Calculated properties

NaCl-type gallium mononitride, +0.75% biaxial strain in the (110) plane
functional: r²SCAN+rVV10
energy difference ΔE with respect to the unstrained lattice: 1.875 meV per atom
average in-plane normal stress (+ tensile, − compressive): 4.253 GPa

TiFePtZn [F4̄3m, No. 216]
functional: OFR2
N(E) within ~0.4 eV of EF: 0.346 states/eV per atom